Computed values

We ran r²SCAN+rVV10 on Sr3AlN3(021) (C2/m) (remark: perhaps lowered by a distortion) and found that its surface energy is 1.15 J/m².

We ran HSE06+D3 on SnP2S7 (C2) and found that its formation energy is -0.28 eV per atom.

We ran BEEF-vdW, on RPBE's structures on γ2-Mn5Al8(10-11) and found that its adsorption energy of H by BEEF-vdW is -0.19 eV, its adsorption energy of S by BEEF-vdW is -2.55 eV and its adsorption energy of H less that of S by BEEF-vdW is 2.36 eV.

We ran r²SCAN+U on Ba3Cu3Sc4O12 (I4/mcm) and found that its volume is 13.5 Å³ per atom.

When the (010) surface of Ba2P2S6 (P-1) is calculated with r²SCAN+rVV10, the surface energy is 0.32 J/m².

When AuScO2 (R-3m) is calculated with r2SCAN, the formation energy is -2.43 eV per atom.

We ran r²SCAN+U on W(AsO3)(AsO4) (P213) and found that its mass that the first step gives off as O2 is 3.6 %.

We ran r2SCAN on BaSrScWO5N(211) (Imm2) and found that its surface energy is 1.22 J/m².

We ran r2SCAN on Sr3GaO (Imma) and found that its density is 4.32 g/cm³, its energy above competing phases is 20 meV/atom, its cohesive energy is 3.59 eV/atom and its states at Fermi level is 0.38 per eV per atom.

When orthorhombic ZnSiN2 (Pna21) is calculated with r²SCAN+rVV10, the magnetic moment is 0.00 μB per atom.

We ran r²SCAN+rVV10 on Zn2In2Te5 (C2) and found that its magnetic moment is 0.00 μB per atom.

We ran r2SCAN on LiAu7(001) (I4/mmm) and found that its surface energy is 0.90 J/m².

We ran r2SCAN on Co2Ni3Pt9 (P2/m) and found that its volume is 14.0 Å³ per atom.

When Ba2Zr2O5 (P4/mmm) is calculated with r2SCAN, the formation energy is -3.23 eV per atom.

We ran r²SCAN+rVV10 on the (01-12) surface of Lu2Mg2NiCuBi4 (R3m) (no spin) and found that its surface energy is 1.01 J/m².

When NiCu3Ga (Cm) is calculated with r2SCAN, the magnetic moment is 0.00 μB per atom.

We ran HSE06 on YAl2N3 (Cmc21) and found that its calculated least direct gap is 3.55 eV and its calculated band gap with spin-orbit coupling is 3.38 eV.

When LiSi3CN3 (Cmc21) is calculated with HSE06, the calculated least direct gap is 5.22 eV, the density is 3.13 g/cm³ and the energy above competing phases is 80 meV/atom.

We ran PBEsol, at the ground state's structure on SrAlSiN3 (Cc) and found that its estimated depth of Ce³⁺'s 5d level below the conduction band is 1.35 eV.

When LiCuMgGeS4 (I-4) is calculated with HSE06+D3, the magnetic moment is 0.00 μB per atom.

When Tm3AsSe2 (Immm) is calculated with r2SCAN, the formation energy is -1.92 eV per atom.

We ran r2SCAN on SrPoO3 (Pnma) and found that its magnetic moment is 0.00 μB per atom.

We ran r2SCAN on Mg2Zr (P-3m1) and found that its density is 3.37 g/cm³, its energy above competing phases is 36 meV/atom, its cohesive energy is 3.01 eV/atom and its states at Fermi level is 0.55 per eV per atom.

When Li9Cu7Te8 (F-43m) is calculated with r2SCAN, the electronic permittivity by r2SCAN is 8.88.